First-principles data

Calculations on the (100) surface of tetragonal Na2CdTiO4 (No. 82) (7.6 Å film) with r²SCAN yield a computed bandgap energy of 2.70 eV.

Calculations on a neutral Mg interstitial in Mg7TiH16 (Fm-3m) (24-atom cell) with r²SCAN yield an average DOS within approximately ±0.4 eV of the Fermi level of 0.076 states/eV per atom and a total magnetization of the cell of 0.141 μ_B.

With BLYP, we obtain for the (010) surface of monoclinic AuAsTe4 (No. 12) (4.2 Å film) (remark: doubtful) an average DOS within approximately ±0.2 eV of the Fermi level of 0.584 states/eV per atom.

With HSE06, we obtain for a Fe atom occupying a Co lattice site (site 3 of 5) in trigonal Ir2Rh3Co5 (No. 156) (20% Fe) (remark: doubtful: the cell isn't fully relaxed) an average DOS within approximately ±0.4 eV of the Fermi level of 0.532 states/eV per atom, a near-E_F spin polarization of -10.54 %, a total magnetization of the cell of 15.15 μ_B and a largest on-site spin moment of 3.312 μ_B.

With r2SCAN+SOC, we obtain for a neutral In vacancy in tetragonal MgLaZnIn2 (No. 119) (25-atom cell) an average DOS within approximately ±0.4 eV of the Fermi level of 0.441 states/eV per atom.

Calculations on an In atom occupying a Ga lattice site in orthorhombic Ca5Ga2Al (No. 69) (1 in 8) with PBEsol yield an average DOS within approximately ±0.4 eV of the Fermi level of 0.875 states/eV per atom.

Calculations on the (001) surface of orthorhombic Ca3CrN3 (No. 63) (5.0 Å film) with PBEsol yield an electron affinity χ of 2.93 eV.

With HSE06, we obtain for neutral antisite Cu on the Mg sublattice in monoclinic MgAu3Cu (No. 15) (30-atom cell, from the pure elements) (remark: doubtful: it includes the strain energy of another functional's geometry) an E_form of 1.15 eV.

With rVV10+U, we obtain for a Mn atom occupying a Mg lattice site in rhombohedral MgCN2 (No. 166) (1 in 8) a total magnetization of the cell of 5.001 μ_B and a largest on-site spin moment of 4.552 μ_B.

Calculations on trigonal TlCdSbBr6 (No. 149) with HISS yield a conduction-band effective mass of 1.04 m_e.

With r2SCAN+D3(BJ), we obtain for Bi substituting for Te (site 3 of 3) in TiPt2Se3Te3 (P3m1) (1 in 12) (remark: doubtful: the cells may be in different spin or electronic states, so their differences needn't come from the stated change) an average DOS within approximately ±0.4 eV of the Fermi level of 0.388 states/eV per atom, a near-E_F spin polarization of 29.79 %, a total magnetization of the cell of 1.322 μ_B and a largest on-site spin moment of 0.512 μ_B.

With r2SCAN+SOC, we obtain for the (100) surface of tetragonal YbCuAs2 (No. 129) (3.9 Å film) an average DOS within approximately ±0.2 eV of the Fermi level of 2.758 states/eV per atom.

Calculations on a freestanding sheet of monoclinic AuTlBr4 (No. 12) (1 layer) with HISS+SOC yield a computed smallest direct gap of 2.169 eV.

Calculations on monoclinic Ba2CuAgNi2F12 (No. 5) with PBEsol yield a heat of formation of -2.28 eV atom⁻¹.

With EV93, we obtain for orthorhombic YInN2 (No. 47) (remark: doubtful) a hole conductivity effective mass (directional harmonic mean) of 0.488 m_e.

Calculations on the (100) surface of tetragonal Y2Ge3N4O3 (No. 113) (11.7 Å film) with OFR2 (remark: doubtful: it includes the strain energy of another functional's geometry) yield a surface formation energy of 1.84 J m⁻².